{"formula": "monoclinic scandium rhenium oxide (ScRe₂O₆)", "sg": "P2₁/c", "xc": "GGA-PBE", "net magnetic moment μ [Bohr magnetons per atom]": 0.00}
{"formula": "trigonal LuBi(BO₃)₂", "sg": "P312", "xc": "r²SCAN", "net magnetic moment μ [Bohr magnetons per atom]": 0.00}